Computed values

With PBE, we obtain for AlV2C MAX phase a density of states within about 0.2 eV of the Fermi level of 0.572 states/eV per atom.

Calculations on Sc2CS (P3m1, #156) with MACE-MPA-0 (machine-learned potential) yield a volume of 19.2 Å³/atom.